Calculated properties

## Mg2Zr5O12 [P-1, No. 2]
r2SCAN, an upper bound results
ferroelectric double-well depth: 0.0 meV per atom
barrier height ΔE for switching the polarization from +P to −P: 0.0 meV per atom